When AlMg₁₁Sr (#12) is calculated with r²SCAN, the width of hyperbolic range is 0.00 eV and the mean interband ε2 from 800 to 2500 nm is 69.

When F₁₂K₂NiPd₃ (#1) is calculated with r²SCAN+U, the mean Bader charge (K) is 0.93 e, the mean Bader charge (Ni) is 1.53 e, the mean Bader charge (Pd) is 1.52 e and the mean Bader charge (F) is -0.66 e.

When Mo₂VW (#225) is calculated with r²SCAN, the nearest neighbours (V–Mo) is 2.70 Å and the nearest neighbours (W–Mo) is 2.70 Å.

We ran r²SCAN+U on O₁₂ScSr₄V₃ (#139) and found that its magnetisation is 0.098 T.

When Co₄Hf₃Si₄ (#71) is calculated with r²SCAN, the net magnetic moment is 0.17 μB per atom.

We ran r²SCAN on Ba₃InO₉Tc₂ (#194) and found that its nearest neighbours (Tc–O) is 1.95 Å, its nearest neighbours (In–O) is 2.14 Å and its nearest neighbours (Ba–O) is 2.85 Å.

We ran r²SCAN on CSb₆Ti₁₀ (#162) and found that its electrons per atom (filled shells, Ti 3d) is 3.1, its band centre from the Fermi level (filled shells, Ti 3d) is -1.85 eV, its electrons per atom (filled shells, C 2p) is 3.4, its band centre from the Fermi level (filled shells, C 2p) is -3.64 eV, its electrons per atom (filled shells, Sb 5s) is 1.5 and its band centre from the Fermi level (filled shells, Sb 5s) is -10.67 eV.

We ran r²SCAN+U on As₄Ca₃Cu₃O₁₆ (#5) and found that its calculated band gap is 2.21 eV.

When Y3PdSn3Ge2 (P-62m) is calculated with r²SCAN, the reflectance (450 nm) is 52 %, the reflectance (550 nm) is 57 %, the reflectance (633 nm) is 57 % and the reflectance (650 nm) is 56 %.

When AgB₆Ba₇O₁₈ (#2) is calculated with HSE, the sizes of the largest moments within atomic spheres (O) is 0.19 μB.

We ran r²SCAN on NiRhY₄ (#15) and found that its states at the Fermi level is 0.93 per eV per atom.

When BaCuMgSe3 (Cmcm) is calculated with r²SCAN, the calculated band gap is 0.00 eV.

When Cu₂Ho₂In (#127) is calculated with r²SCAN, the reflectance (450 nm) is 48 %, the reflectance (550 nm) is 46 %, the reflectance (633 nm) is 55 % and the reflectance (650 nm) is 56 %.

We ran r²SCAN on La5Au2C2 (Pbam) and found that its plasma frequency is 1.95 eV, its rms Fermi velocity is 2.28 ×10⁵ m/s, its resistivity times mean free path is 33.1 ×10⁻¹⁶ Ω m², its lowest plasma frequency is 1.74 eV, its highest plasma frequency is 2.10 eV and its resistivity times mean free path along best axis is 28.7 ×10⁻¹⁶ Ω m².

When HoSb₂Se₆Tl₃ (#12) is calculated with r²SCAN+rVV10 shifted to the HSE06 gap, the refractive index at 589 nm (at 34° from a) is 4.94, the refractive index at 589 nm (at 17° from c) is 4.97 and the refractive index at 589 nm (along b) is 5.04.

We ran r²SCAN on Ag₂BaZn₂ (#139) (remark: metallic, and in good metals electrons carry most of the heat) and found that its bulk over shear modulus is 3.41, its longitudinal sound speed is 3.19 km/s, its transverse sound speed is 1.47 km/s, its mean sound speed is 1.65 km/s, its Debye temperature is 172 K and its minimum lattice thermal conductivity is 0.42 W/(m K).

When Cs₂PaS₆U (#225) is calculated with r²SCAN+rVV10, the nearest neighbours (U–S) is 2.61 Å, the nearest neighbours (Pa–S) is 2.63 Å and the nearest neighbours (Cs–S) is 3.71 Å.

When Cl₉K₃Mn₂Pb (#164) is calculated with HSE, the calculated band gap is 4.57 eV.

We ran r²SCAN on Li₂O₄PdRb₂ (#12) and found that its formation energy is -1.38 eV per atom.

We ran r²SCAN on Ag₃Al₂Ba (#63) and found that its nearest neighbours (Ag–Al) is 2.64 Å and its nearest neighbours (Ba–Ag) is 3.42 Å.

When antimony-121 Mössbauer spectra of CaSbTe₂ (#123) is calculated with r²SCAN+rVV10, the isomer shift against InSb (Sb) is -4.67 mm/s.

We ran r²SCAN on CaPt₂Sr₃ (#12) and found that its mean Bader charge (Sr) is 1.11 e, its mean Bader charge (Ca) is 1.29 e and its mean Bader charge (Pt) is -2.30 e.

When Mg14CrSb (P-6m2) is calculated with r²SCAN, the volume is 22.0 Å³ per atom.

When AtBr₅Cs₂Nb (#42) is calculated with r²SCAN+rVV10, the sizes of spin moments (with spin-orbit coupling, Nb) is 0.69 μB.